Computed values

When an unsupported (100) nanosheet of 7 cation layers taken from cubic rock-salt MgO (Fm-3m) (3×3, bare, 1 Be for Mg per cell (79 Å²), dopants in the cation layer just beneath the outermost one) is calculated with r²SCAN on r²SCAN+rVV10 geometries (remark: the same calculation in r2SCAN+rVV10 missed its lab check), the segregation energy per Be atom from the film center, negative if favored is -0.078 eV per Be. When a free-standing (001) film of 6 cation layers cut from monoclinic (P21/c) ZrO2 (2×1 cell, bare, doped with 1 Be for Zr and 1 O vacancy per 54 Å² cell, dopants in the outermost cation layer) is calculated with LDA on r²SCAN+rVV10 geometries (remark: the same calculation in r2SCAN+rVV10 missed its lab check; the doped film is only metastable with the dopants in the middle), the segregation energy per Be atom from the film center, negative if favored is -1.841 eV per Be.